DFT results

CaRhP2O7 in Imma, #74 | DFT (r2SCAN) | electronic density of states at the Fermi level N(EF) 0.14 per eV per atom
YScPtZn in F-43m, #216 | DFT (r2SCAN) | electronic density of states at the Fermi level N(EF) 0.49 per eV per atom
La2PdZn3 in Fmmm | DFT (r2SCAN) | electronic density of states at the Fermi level N(EF) 0.80 per eV per atom
Zr4C2AsS in P-6m2, #187 | DFT (r2SCAN) | electronic density of states at the Fermi level N(EF) 0.37 per eV per atom